Relaxed structures from a DFT study of the Ga vacancy at the perfect basal screw dislocation in GaN (P63mc)

They can include metastable forms and reference structures, such as a clean host or a free molecule. Learned potentials proposed many of the starting structures, and made any amorphous part.

The defect in the dipole's cell (Ga287N288, charge -1), relaxed in r2SCAN:
575
Lattice="16.6421 -15.5336 1.5917 16.5744 15.5336 -1.592 0 0 12.7345" pbc="T T T"
N 23.252 7.516 -0.734
Ga 10.362 8.092 -0.616
N 12.202 7.457 -0.463
Ga 21.419 8.106 -0.517
N 21.426 10.058 -0.504
Ga 12.197 10.685 -0.493
N 21.443 4.888 -0.356
Ga 12.22 5.506 -0.396
N 17.733 7.458 -0.39
Ga 15.896 8.093 -0.385
N 15.892 10.045 -0.407
Ga 17.733 10.678 -0.403
N 15.905 4.867 -0.276
Ga 17.745 5.504 -0.273
N 17.724 12.63 -0.344
Ga 15.884 13.268 -0.327
N 12.197 2.269 -0.147
Ga 15.893 2.916 -0.077
N 17.722 2.276 -0.013
N 26.115 2.297 -0.023
Ga 21.354 2.937 0.007
Ga 29.726 2.924 0.021
Ga 24.442 3.154 0.114
N 15.917 -0.314 0.185
Ga 12.232 0.323 0.204
Ga 17.754 0.326 0.199
N 22.999 2.131 0.167
N 3.863 2.265 0.183
Ga 15.927 -2.263 0.326
N 21.408 -0.357 0.35
N 12.245 -2.902 0.391
N 17.762 -2.906 0.37
N 10.42 -0.318 0.383
Ga 10.409 -2.263 0.52
Ga 21.438 -2.282 0.497
Ga 26.111 5.573 0.465
N 10.414 -5.468 0.612
Ga 23.228 0.327 0.566
Ga 7.611 2.899 0.557
N 7.617 4.848 0.611
Ga 23.308 -4.838 0.696
N 23.293 -2.883 0.709
N 24.295 4.93 0.806
Ga 24.212 8.106 0.825
N 27.002 -5.488 0.946
Ga 6.699 -4.854 0.907
N 6.686 -2.895 0.944
Ga 26.988 -2.244 1.04
Ga 9.444 5.492 0.974
N 9.429 7.444 0.961
N 26.986 -0.288 1.144
N 20.496 7.457 1.099
Ga 13.131 8.095 1.134
N 13.127 10.046 1.104
Ga 20.501 10.675 1.106
N 28.83 -2.896 1.175
Ga 4.85 -2.28 1.154
N 13.148 4.864 1.221
Ga 20.512 5.502 1.24
N 14.97 7.458 1.208
Ga 18.66 8.089 1.193
N 18.659 10.043 1.181
Ga 14.968 10.68 1.185
Ga 6.642 0.341 1.296
Ga 28.822 0.33 1.33
N 9.388 2.25 1.26
N 18.67 4.865 1.329
Ga 14.986 5.506 1.3
N 14.959 12.631 1.252
Ga 18.653 13.262 1.254
N 4.835 -0.327 1.365
N 32.522 -0.314 1.399
Ga 1.14 0.324 1.44
Ga 13.133 2.917 1.434
N 14.963 2.276 1.525
N 14.993 -13.259 1.628
N 28.836 2.277 1.611
Ga 18.634 2.911 1.58
Ga 27.033 2.958 1.644
Ga 18.686 -12.618 1.709
N 20.437 2.263 1.66
Ga 15.028 -10.028 1.849
N 13.166 -0.314 1.81
N 18.658 -0.327 1.823
Ga 14.994 0.326 1.759
Ga 4.798 2.918 1.815
N 13.197 -10.664 1.869
N 18.709 -10.668 1.877
N 15.005 -2.903 1.928
Ga 20.495 0.317 1.898
Ga 20.542 -10.026 1.984
N 15.02 -8.077 1.957
Ga 13.182 -7.433 2.001
Ga 18.699 -7.445 2.001
N 13.177 -5.485 2.047
N 18.694 -5.499 2.013
Ga 15.014 -4.851 1.987
Ga 13.169 -2.262 1.959
Ga 18.682 -2.272 1.963
Ga 9.439 0.318 1.966
N 6.588 2.233 2.012
N 27.035 4.89 2.013
N 20.538 -8.08 2.1
N 9.491 -8.027 2.15
Ga 20.535 -4.869 2.105
N 20.513 -2.931 2.081
Ga 9.477 -4.842 2.22
N 9.461 -2.893 2.151
Ga 6.667 5.483 2.192
Ga 24.235 -7.446 2.318
N 24.237 -5.492 2.306
Ga 24.218 -2.235 2.327
N 24.218 -0.278 2.254
N 23.28 7.439 2.43
N 7.641 -5.475 2.481
Ga 26.07 -4.842 2.525
Ga 7.634 -2.262 2.527
Ga 23.289 5.484 2.458
N 26.056 -2.889 2.604
N 10.389 4.852 2.607
Ga 10.361 8.087 2.565
N 3.916 -2.905 2.749
N 7.678 -0.317 2.744
Ga 26.028 0.336 2.747
N 12.202 7.456 2.718
Ga 21.44 8.075 2.664
N 21.437 10.033 2.678
Ga 12.198 10.68 2.69
Ga 29.759 -2.261 2.789
Ga 10.374 2.909 2.849
N 21.475 4.835 2.821
Ga 12.219 5.505 2.785
N 17.737 7.453 2.795
Ga 15.899 8.091 2.798
N 15.895 10.042 2.775
Ga 17.738 10.673 2.782
N 17.729 12.625 2.84
N 29.759 -0.31 2.914
N 15.909 4.866 2.909
Ga 17.753 5.501 2.915
Ga 15.89 13.263 2.855
N 2.073 -0.321 3.007
Ga 3.9 0.33 3.003
Ga 31.595 0.323 3.006
N 12.195 2.267 3.03
Ga 15.883 2.916 3.111
Ga 15.922 -12.619 3.243
N 17.703 2.272 3.185
N 26.12 2.285 3.218
Ga 21.383 2.879 3.242
Ga 29.756 2.923 3.23
N 17.755 -13.263 3.27
N 15.948 -10.67 3.429
N 15.907 -0.318 3.372
Ga 12.232 0.321 3.386
Ga 17.741 0.322 3.389
N 3.864 2.265 3.363
Ga 12.289 -10.011 3.489
Ga 17.781 -10.031 3.471
Ga 15.923 -2.266 3.511
N 21.398 -0.372 3.537
N 21.47 -10.665 3.577
N 12.262 -8.062 3.599
N 17.776 -8.083 3.581
Ga 15.938 -7.441 3.553
N 15.933 -5.493 3.58
Ga 17.772 -4.859 3.597
Ga 12.254 -4.848 3.646
N 12.245 -2.904 3.573
N 17.756 -2.913 3.555
N 10.42 -0.321 3.566
Ga 21.469 -7.45 3.71
Ga 10.426 -7.411 3.733
N 21.469 -5.503 3.712
Ga 10.408 -2.265 3.707
Ga 21.431 -2.296 3.683
Ga 7.61 2.898 3.74
Ga 24.472 3.065 3.678
Ga 26.134 5.561 3.67
N 10.415 -5.469 3.797
Ga 23.218 0.289 3.821
N 7.616 4.847 3.794
N 23.305 -8.099 3.885
Ga 23.305 -4.85 3.882
N 23.288 -2.898 3.903
N 22.978 2.138 3.879
N 24.318 4.919 4.009
Ga 24.212 8.054 4.019
N 27.003 -5.495 4.127
Ga 6.702 -4.857 4.099
N 6.686 -2.9 4.131
N 9.431 7.44 4.144
Ga 26.993 -2.248 4.232
Ga 9.444 5.488 4.157
Ga 4.85 -2.28 4.341
N 26.993 -0.297 4.342
N 20.513 7.426 4.279
Ga 13.13 8.092 4.316
N 13.13 10.041 4.286
Ga 20.509 10.661 4.289
N 28.833 -2.903 4.359
N 9.389 2.249 4.442
N 13.143 4.863 4.402
Ga 20.545 5.466 4.429
N 14.969 7.457 4.389
Ga 18.675 8.076 4.375
N 18.667 10.032 4.364
Ga 14.971 10.675 4.367
N 14.968 12.625 4.434
Ga 18.656 13.257 4.439
N 4.833 -0.328 4.55
Ga 6.642 0.341 4.48
Ga 28.827 0.325 4.52
N 18.685 4.859 4.514
Ga 14.979 5.506 4.479
N 32.534 -0.32 4.578
Ga 1.149 0.321 4.622
Ga 13.121 2.916 4.615
N 14.942 2.272 4.704
N 15.012 -13.262 4.819
N 28.85 2.275 4.809
Ga 18.623 2.905 4.776
Ga 18.687 -12.618 4.885
Ga 14.985 0.324 4.943
N 20.414 2.245 4.882
Ga 27.031 2.941 4.928
Ga 15.033 -10.026 5.036
N 13.159 -0.318 4.994
N 18.646 -0.337 5.01
Ga 4.796 2.917 4.999
N 13.201 -10.664 5.061
N 18.707 -10.668 5.057
N 15.021 -8.077 5.142
N 15.002 -2.906 5.113
Ga 13.166 -2.265 5.144
Ga 18.675 -2.279 5.148
Ga 9.439 0.319 5.148
Ga 20.481 0.304 5.086
Ga 20.541 -10.029 5.166
Ga 13.184 -7.432 5.19
Ga 18.697 -7.448 5.183
N 13.176 -5.486 5.232
N 18.691 -5.503 5.197
Ga 15.013 -4.853 5.171
N 6.588 2.232 5.196
N 27.04 4.883 5.221
N 20.537 -8.083 5.284
N 9.5 -8.041 5.337
Ga 20.531 -4.877 5.29
N 9.459 -2.905 5.336
N 20.506 -2.939 5.267
Ga 9.472 -4.858 5.408
Ga 6.666 5.481 5.376
Ga 24.235 -7.455 5.501
N 24.237 -5.503 5.49
Ga 24.23 -2.265 5.521
N 24.24 -0.311 5.458
N 23.293 7.373 5.631
N 7.637 -5.513 5.662
Ga 26.073 -4.859 5.709
Ga 7.635 -2.263 5.712
Ga 23.337 5.381 5.736
Ga 10.363 8.08 5.75
N 26.063 -2.913 5.788
N 10.388 4.851 5.792
Ga 21.458 8.05 5.847
N 3.919 -2.916 5.932
N 7.678 -0.318 5.927
N 12.205 7.453 5.902
N 21.444 10.015 5.859
Ga 12.204 10.673 5.873
Ga 29.77 -2.271 5.97
Ga 26.043 0.366 5.954
Ga 10.372 2.908 6.034
N 21.494 4.79 6.024
Ga 12.219 5.503 5.969
N 17.733 7.454 5.97
Ga 15.896 8.09 5.979
N 15.895 10.041 5.959
Ga 17.738 10.669 5.962
N 17.73 12.622 6.023
Ga 15.89 13.26 6.041
N 29.785 -0.323 6.088
N 15.898 4.867 6.086
Ga 17.741 5.504 6.085
N 2.075 -0.325 6.193
Ga 3.9 0.329 6.189
Ga 31.614 0.317 6.186
N 12.193 2.267 6.217
Ga 15.854 2.917 6.287
Ga 15.953 -12.618 6.422
N 17.657 2.265 6.353
Ga 21.417 2.838 6.448
Ga 29.819 2.922 6.396
N 17.776 -13.267 6.452
N 3.866 2.264 6.549
N 26.074 2.28 6.454
N 15.957 -10.669 6.611
N 15.899 -0.321 6.556
Ga 12.229 0.32 6.57
Ga 17.73 0.32 6.573
Ga 12.291 -10.014 6.687
Ga 17.788 -10.029 6.655
Ga 15.942 -7.439 6.737
N 17.755 -2.914 6.744
Ga 15.92 -2.268 6.696
N 21.4 -0.379 6.718
N 10.418 -0.323 6.749
N 21.469 -10.667 6.76
N 12.264 -8.064 6.787
N 17.779 -8.082 6.766
N 15.934 -5.492 6.764
Ga 12.25 -4.853 6.831
Ga 17.772 -4.859 6.783
N 12.243 -2.907 6.758
Ga 21.467 -7.452 6.895
Ga 10.421 -7.429 6.932
N 21.465 -5.505 6.899
Ga 10.407 -2.268 6.889
Ga 21.427 -2.307 6.867
Ga 7.609 2.898 6.925
Ga 26.1 5.508 6.89
N 10.413 -5.482 6.984
Ga 23.251 0.186 7.016
N 7.616 4.846 6.979
N 23.304 -8.101 7.07
Ga 23.303 -4.864 7.066
N 23.283 -2.917 7.089
Ga 24.209 8.059 7.201
N 27.009 -5.505 7.311
Ga 6.704 -4.865 7.278
N 6.688 -2.906 7.311
N 24.309 4.828 7.333
Ga 9.445 5.488 7.343
N 9.432 7.439 7.33
Ga 27.006 -2.27 7.409
N 23.008 2.033 7.409
N 20.499 7.437 7.449
N 28.848 -2.915 7.541
Ga 4.852 -2.284 7.522
N 27.04 -0.334 7.506
Ga 13.13 8.091 7.501
N 13.129 10.04 7.475
N 18.662 10.035 7.547
Ga 20.506 10.661 7.465
N 9.388 2.249 7.628
N 13.143 4.863 7.587
Ga 20.512 5.484 7.592
N 14.97 7.458 7.573
Ga 18.665 8.081 7.552
Ga 14.969 10.675 7.551
N 14.966 12.624 7.62
Ga 18.655 13.256 7.621
N 4.835 -0.33 7.733
Ga 6.642 0.341 7.665
Ga 28.863 0.302 7.693
N 18.655 4.87 7.683
Ga 14.98 5.507 7.664
N 32.534 -0.323 7.769
Ga 1.149 0.319 7.809
Ga 13.119 2.916 7.803
N 14.942 2.275 7.897
Ga 18.571 2.92 7.921
Ga 24.599 2.956 7.89
N 15.057 -13.269 7.994
N 28.964 2.245 7.968
N 20.332 2.259 7.991
Ga 27.197 2.918 7.989
Ga 18.689 -12.62 8.073
Ga 14.984 0.325 8.129
N 13.219 -10.666 8.245
N 18.709 -10.67 8.242
Ga 15.044 -10.023 8.221
N 13.158 -0.318 8.179
N 18.648 -0.332 8.19
Ga 4.796 2.917 8.185
N 15.027 -8.075 8.327
N 15.002 -2.905 8.299
Ga 13.165 -2.265 8.328
Ga 18.678 -2.273 8.333
Ga 9.439 0.318 8.332
Ga 20.478 0.33 8.259
Ga 20.542 -10.03 8.351
Ga 13.189 -7.431 8.375
Ga 18.7 -7.443 8.369
N 13.178 -5.485 8.415
N 18.695 -5.497 8.383
Ga 15.014 -4.851 8.356
N 6.587 2.232 8.381
N 27.073 4.861 8.408
N 9.489 -8.072 8.526
N 20.537 -8.085 8.469
Ga 20.535 -4.865 8.48
N 9.46 -2.902 8.519
N 20.513 -2.922 8.464
Ga 9.472 -4.855 8.591
N 24.289 -0.389 8.611
Ga 6.667 5.482 8.561
Ga 24.236 -7.456 8.687
N 24.24 -5.505 8.677
Ga 24.242 -2.3 8.709
N 7.64 -5.507 8.841
N 23.26 7.448 8.804
Ga 26.081 -4.869 8.894
Ga 7.635 -2.264 8.894
Ga 23.284 5.46 8.946
Ga 10.363 8.083 8.938
N 26.08 -2.927 8.971
N 23.033 2.2 9.028
N 10.389 4.851 8.977
Ga 21.433 8.075 9.025
N 21.431 10.036 9.044
N 3.918 -2.916 9.111
N 7.679 -0.319 9.11
Ga 26.071 0.339 9.073
N 12.204 7.454 9.088
N 15.892 10.043 9.145
Ga 12.199 10.678 9.059
Ga 17.735 10.674 9.145
Ga 29.767 -2.273 9.159
Ga 10.372 2.908 9.22
N 21.417 4.881 9.194
Ga 12.22 5.504 9.155
N 17.732 7.459 9.157
Ga 15.895 8.093 9.164
N 17.727 12.626 9.206
Ga 15.887 13.263 9.225
N 29.779 -0.326 9.289
N 15.899 4.869 9.272
Ga 17.74 5.508 9.271
N 2.074 -0.325 9.379
Ga 3.9 0.329 9.373
Ga 31.606 0.318 9.376
N 12.194 2.268 9.405
N 26.041 2.276 9.36
N 17.678 2.274 9.545
Ga 15.866 2.918 9.478
Ga 21.34 2.942 9.491
N 17.776 -13.268 9.642
Ga 15.951 -12.621 9.619
Ga 29.796 2.922 9.609
N 15.906 -0.317 9.74
N 3.865 2.264 9.734
N 15.961 -10.671 9.8
Ga 17.79 -10.028 9.841
Ga 12.23 0.322 9.755
Ga 17.739 0.327 9.754
N 21.47 -10.666 9.946
Ga 12.298 -10.006 9.87
Ga 15.944 -7.437 9.923
N 15.936 -5.489 9.949
N 12.244 -2.906 9.942
N 17.757 -2.907 9.929
Ga 15.923 -2.264 9.879
N 10.419 -0.32 9.933
N 21.449 -0.317 9.886
N 12.268 -8.059 9.968
N 17.781 -8.081 9.95
Ga 12.25 -4.852 10.014
Ga 17.774 -4.853 9.968
Ga 21.457 -2.26 10.048
Ga 23.274 0.427 10.022
Ga 21.468 -7.452 10.079
Ga 10.42 -7.432 10.108
N 21.468 -5.506 10.081
Ga 10.408 -2.265 10.072
Ga 7.61 2.899 10.11
Ga 26.018 5.516 10.058
N 10.415 -5.48 10.163
N 7.617 4.847 10.163
N 23.305 -8.1 10.256
Ga 23.304 -4.862 10.254
N 23.286 -2.918 10.273
Ga 24.207 8.08 10.369
N 27.006 -5.502 10.503
Ga 6.7 -4.863 10.458
N 6.686 -2.902 10.493
N 24.245 4.952 10.482
Ga 9.445 5.489 10.528
N 9.431 7.44 10.515
Ga 26.997 -2.25 10.589
N 20.492 7.465 10.645
Ga 20.499 10.675 10.649
N 28.835 -2.906 10.728
Ga 4.85 -2.282 10.703
N 27.005 -0.295 10.691
Ga 13.131 8.094 10.686
Ga 18.657 8.093 10.74
N 13.127 10.045 10.658
N 18.656 10.045 10.732
Ga 14.967 10.68 10.736
Ga 6.642 0.341 10.848
N 9.388 2.25 10.813
N 13.146 4.865 10.773
Ga 20.496 5.512 10.789
N 14.97 7.459 10.759
N 14.958 12.631 10.803
Ga 18.652 13.262 10.805
N 4.835 -0.329 10.917
Ga 28.826 0.337 10.873
N 18.657 4.869 10.874
Ga 14.982 5.507 10.85
N 32.53 -0.321 10.957
Ga 1.145 0.321 10.994
Ga 13.126 2.917 10.989
N 14.951 2.276 11.084
N 20.462 2.284 11.144
N 28.789 2.287 11.127
Ga 18.638 2.916 11.099
Ga 26.922 2.948 11.061
N 15.041 -13.268 11.195
Ga 18.688 -12.619 11.261
Ga 14.989 0.327 11.313
N 13.223 -10.665 11.431
N 18.71 -10.669 11.428
Ga 15.044 -10.023 11.406
N 13.162 -0.315 11.363
N 18.678 -0.314 11.366
Ga 20.523 0.336 11.439
Ga 4.796 2.918 11.369
Ga 20.542 -10.028 11.536
N 15.026 -8.074 11.51
Ga 15.015 -4.85 11.539
N 15.003 -2.902 11.482
Ga 13.167 -2.263 11.511
Ga 18.69 -2.263 11.511
Ga 9.439 0.319 11.516
Ga 13.187 -7.431 11.559
Ga 18.702 -7.441 11.552
N 13.178 -5.484 11.6
N 18.698 -5.495 11.565
N 20.521 -2.915 11.627
N 6.587 2.233 11.565
N 27.03 4.871 11.562
N 20.539 -8.082 11.653
N 9.488 -8.045 11.7
Ga 20.538 -4.858 11.654
N 9.461 -2.896 11.701
N 24.23 -0.265 11.743
Ga 6.666 5.484 11.744
Ga 9.473 -4.849 11.769
Ga 24.237 -7.451 11.872
N 24.24 -5.499 11.861
Ga 24.22 -2.222 11.857
N 7.639 -5.486 12.025
Ga 23.267 5.566 11.997
Ga 26.071 -4.842 12.075
N 26.056 -2.888 12.15
Ga 7.635 -2.263 12.076
N 10.39 4.852 12.16
N 3.915 -2.905 12.296
Ga 29.759 -2.258 12.338
N 7.679 -0.318 12.293
Ga 26.029 0.348 12.27
Ga 10.375 2.909 12.404
N 29.758 -0.306 12.463
N 2.072 -0.321 12.563
Ga 3.898 0.329 12.556
Ga 31.592 0.326 12.556
N 17.769 -13.267 12.828
Ga 15.943 -12.619 12.807
N 15.959 -10.67 12.985
Ga 12.27 -10.021 13.032
Ga 17.788 -10.028 13.025
N 21.47 -10.665 13.129
N 12.259 -8.066 13.149
N 17.78 -8.081 13.132
Ga 15.943 -7.437 13.106
N 15.937 -5.489 13.131
Ga 17.775 -4.853 13.148
Ga 12.252 -4.847 13.197
Ga 10.42 -7.416 13.273
Ga 21.47 -7.445 13.261
N 21.472 -5.495 13.261
N 23.304 -8.097 13.439
